| formula | space group | case | theory | remark | result |
|---|---|---|---|---|---|
| perovskite potassium nickel trifluoride | Pm-3m | substitutional In impurity at the Ni site, 1 out of 6 | GGA-PBEsol | doubtful: the moment doesn't fit the electron count, so bands are partly filled on this k-mesh | cell spin magnetic moment 1.25 μB; largest atomic spin magnetic moment 1.486 μB |
| SrAuSbTe3 | P21/m | (010) surface, 11.0 Å film | mTASK | - | CBM depth below vacuum 3.16 eV |
| Y₄CSn₂(100) | I4/mmm | slab thickness = 4.7 Å | GGA-PBEsol | - | CBM depth below vacuum 3.00 eV |
| VMoSe₄ | Pmma | neutral Se vacancy (next to 1 Mo and 2 V), relative to the pure elements, supercell of 24 atoms | rVV10 | - | formation energy 2.24 eV |